Si dangling bond (backed by three O) with P in place of the Si near the interface of nitrided SiO2 on Si(001), distance from interface 1 into the amorphous SiO₂: 5.9 Å
functional: DFT-HSE06
remark: one site in one model; shallow levels aren't counted
stable defect charge state q from VBM to CBM of Si: 0.00 e